Simulation summary

Within transition-state theory on r2SCAN+rVV10, bis(ethylcyclopentadienyl)ruthenium adsorbed on a full inhibitor layer of butyltrihydroxysilane (bound by Si(nBu)(OH)3 + H* → SiC4H11O2* + H2O; 2.8 per nm²) on amorphous SiO2 with 4.1 OH per nm² (1.45 nm² cell, gas at 10 Pa) (remark: not checked against measurements; one patch of a glass that a learned potential made; the slab has a lower form; with estimated vibrations) is found to have a common logarithm of the fraction of sites occupied by the intact molecule at equilibrium at 250 °C, disregarding reactions of -6.7.